{"compound": "In1 Li1 Mg1 Mo3 O12", "space_group": "P1̄", "method": "r²SCAN", "modulus of the magnesium nuclear quadrupole coupling e²Qq/h [MHz]": 2.99, "highest zero-field quadrupole resonance frequency of the Mg nuclei [MHz]": 0.850, "electric field gradient Vzz at In [×10²¹ V/m²]": -4.10, "electric field gradient asymmetry η at the indium nucleus": 0.92, "modulus of the indium nuclear quadrupole coupling e²Qq/h [MHz]": 76.5, "highest zero-field quadrupole resonance frequency of the In nuclei [MHz]": 11.8}
{"compound": "As1 La6 O12", "space_group": "R3̄", "method": "r²SCAN", "modulus of the arsenic nuclear quadrupole coupling e²Qq/h [MHz]": 11.3, "highest zero-field quadrupole resonance frequency of the As nuclei [MHz]": 5.65}